Calculated properties

formula & symmetry & case & method & bulk resistivity × MFP, c direction [10⁻¹⁶ Ω m²] \\
\hline
SrMgSi3 & I-4m2 & on the lattice of SrMgAl3 & r2SCAN meta-GGA & 27.92 \\
Cu₂Ni₂Ge & P-3m1 & - & r2SCAN meta-GGA & 8.758 \\